Computed values

When Ag2Co7Sn2Bi (space group P3m1) is calculated with GGA-PBE, the theoretical density is 10.19 g/cm3, the average nearest-neighbor distance is 2.576 Å, the unit cell dimension a is 4.337 Å, the c-axis length is 10.75 Å and the mean bond length between the Co site and its 14 nearest neighbours is 2.840 Å.